Task: estimate the PET-OMat-S (machine-learned potential) result for Ba4Mg2PtAuSn4 (Imm2).
Answer: polycrystalline shear modulus in the Voigt-Reuss-Hill approximation 15.13 GPa, Hill-averaged Young's modulus 39.51 GPa, Voigt-Reuss-Hill Poisson ratio ν_VRH 0.306, longitudinal sound velocity v_l (polycrystalline) 2.994 km/s, transverse sound velocity v_t of the polycrystalline aggregate 1.582 km/s and Debye temperature from elastic wave velocities 163.3 K